First-principles data

Within r2SCAN meta-GGA, a (111)-oriented Pt2NiGe surface (space group Fmmm, No. 69) (Pt-terminated, with PtGe beneath) is found to have a work function of 5.20 eV.

Within RPA+ on HSE06's orbitals, vacancy-assisted diffusion of substitutional silicon on hafnium sites in monoclinic HfO2 (charge state -4) (remark: this method missed its lab check) is found to have a migration barrier (along [1 -1 -1]) of 4.95 eV.